Calculated properties

## Mo2NaO4 (space group C2/m), element: Li
DFT-r2SCAN results
max. Li insertion strain (fully filled): 6.0 %
average lithium insertion voltage: 1.70 V
specific capacity Q at full Li insertion: 94 mAh/g

## NaCrTi3O8 (space group Cm), element: Li
r2SCAN+U results
max. Li insertion strain (fully filled): 3.3 %
average lithium insertion voltage: 1.28 V
specific capacity Q at full Li insertion: 76 mAh/g